First-principles data

Crystal, Case, Method, Result
second transition state in the aqueous cleavage of the Zr-O bond of Zr(OH)3-OZr(OH)3 (a cluster model of ZrO2) by oxalic acid, "3 further explicit waters, etchant at 1 mol/L, a path on which the metal first binds the new group; at this point: Zr-O forms", ωB97M-V/SMD//B3LYP-D4, Zr-O Wiberg bond order (bond to the leaving group) 0.51; intrinsic atomic orbital charge on the central Zr 1.77 e; intrinsic atomic orbital charge on the leaving O -0.81 e; Zr-O Wiberg bond order (forming bond) 0.06
the intermediate in the aqueous cleavage of the Zr-O bond of Zr(OH)3-OZr(OH)3 (a cluster model of ZrO2) by F⁻, "no further explicit waters, etchant at 1 mol/L, a path on which the metal first binds the new group; at this point: with the bond whole and a new group other than water on the metal", ωB97M-V/SMD//B3LYP-D4, Zr-O Wiberg bond order (bond to the leaving group) 0.80; intrinsic atomic orbital charge on the central Zr 1.77 e; intrinsic atomic orbital charge on the leaving O -0.86 e; Zr-F Wiberg bond order (new bond) 0.59